| Compound | Symmetry | Theory | Remark | Transverse speed of sound in a polycrystal [km/s] | Elastic Debye temperature [K] |
|---|---|---|---|---|---|
| Zr₂AgIn | Pmmm | HISS | - | 2.422 | 292.6 |
| Mg2PbSnSe4 | Pmm2 | DFT (PBEsol) | - | 2.246 | 257.8 |
| Al₃As₂N | Cmc2₁ | PET-OMat-S+D3(BJ) (machine-learned potential) | - | 3.604 | 461.1 |
| Cd3SnSe4 | Pm-3m | PET-OMAD-S (machine-learned potential) | - | 1.988 | 232.2 |
| Mg₅TiAl₂ | C222 | EAM (force field) | doubtful: it relaxed to a cell whose proportions differ from the given one's by over 8% | 2.370 | 293.3 |
| SnTiSi2O7 | C2 | DFT (PBEsol) | - | 4.009 | 584.6 |
| Al₃NiPt₄ | I4/mmm | DFT (PBEsol) | - | 2.484 | 345.9 |
| InGa₅NP₄As | R3 | DFT (PBEsol) | - | 3.201 | 393.3 |
| Rh₂Cd₃In | Fmmm | MACE-MPA-0 (machine-learned potential) | - | 2.158 | 256.0 |
| ordered FeAl₀.₅Ga₁.₅ | C2 | SevenNet-0 (machine-learned potential) | doubtful: it relaxed to a cell whose proportions differ from the given one's by over 8% | 2.059 | 293.1 |
| RbCdIrI2Br2Cl2 | P1 | PET-MAD-S 1.6 (machine-learned potential) | - | 1.137 | 116.3 |
| Zr3SeS2 | R32 | PET-OMAD-S (machine-learned potential) | - | 3.716 | 467.6 |
| Cd4ZnHgSe6 | Cm | DFT (PBEsol) | - | 1.660 | 184.9 |
| Mo3Cu | P2/m | DFT (PBEsol) | - | 2.783 | 382.2 |
| KRb₂Nb₃O₉ | P3m1 | PET-MAD-S 1.6 (machine-learned potential) | - | 2.461 | 345.7 |
| Pd₅Ni | P4/mmm | DFT (r2SCAN) | - | 2.111 | 292.2 |
| In₂Ga₃AlN₆ | P3m1 | DFT (PBEsol) | - | 3.680 | 526.1 |
| AlAu₂Cu₉ | P3̄m1 | MACE-MPA-0 (machine-learned potential) | - | 2.055 | 290.7 |
| Na₂SiP₂ | Ibam | DFT (PBEsol) | - | 2.462 | 295.1 |
| MgSiP₂O₈ | C2/m | DFT (PBEsol) | - | 4.880 | 742.0 |
| AgBSSe | I2₁2₁2₁ | DFT (PBEsol) | - | 2.079 | 271.7 |
| ordered Ta₂.₅Nb₀.₅Si₂ | P4/m | PET-OMat-S (machine-learned potential) | - | 2.981 | 393.1 |
| Al2Ga2SnSb2Te | C2 | PET-OMAD-S (machine-learned potential) | - | 2.254 | 242.4 |
| Na2Li3InO4 | C2 | hybrid DFT (HSE06) | - | 2.977 | 429.0 |